Computed values

r²SCAN run on Cu2S (P43212), (001) surface, 13.0 Å film finished: calculated band gap = 1.21 eV [experiment: bulk Cu2S (chalcocite, P21/c): band gap 1.2 eV (direct)]
MACE-MPA-0 (machine-learned potential) run on TiYGe (P4/nmm, No. 129) finished: formation energy = -0.72 eV per atom
GGA-PBE run on InGa3As2Sb2 (Fmm2) finished: bulk modulus = 49 GPa
EAM (force field) run on Al5Ag (C2/m, No. 12) finished: volume = 16.6 Å³ per atom
MACE-MPA-0 (machine-learned potential) run on Ca4SnPbO8 (P2/m) finished: shear modulus (Hill average) = 55.42 GPa, Young's modulus (Hill average) = 142.6 GPa, highest zone-centre vibration of the computed cell = 557.2 cm⁻¹, energy of mixing from Ca2PbO4 and Ca2SnO4 in the Pbam structure = 3.440 meV/atom, Poisson's ratio (Hill average) = 0.287, longitudinal speed of sound in a polycrystal = 5.954 km/s
PET-OMat-S (machine-learned potential) run on SnAlGa2Li2 (Cm, No. 8) finished: volume = 19.8 Å³ per atom
GGA-PBEsol run on Cs5ClBr4(100) slab (I4/m, No. 87), 22.6 Å thick film finished: ionization potential = 5.46 eV
LDA run on HfFeGe (P31m), neutral Ge vacancy (next to 6 Fe and 3 Hf), 27-atom cell finished: density of states within about 0.4 eV of the Fermi level = 0.749 states/eV per atom, spin polarisation near the Fermi level = -16.16 %, net spin moment of the cell = 3.18 μB, largest spin moment on one atom = 1.090 μB